Computed values

compound  symmetry  case  method  remark  relaxation volume (charge -4, Fermi level at the valence band top) [Å³]  relaxation volume (charge -4, Fermi level at the conduction band bottom) [Å³]
rutile SnO2  P42/mnm  Ti on Sn's site next to a vacancy of Sn, in the lowest form on its migration path  hybrid DFT (HSE06)  not checked against measurements  7.6  -27.7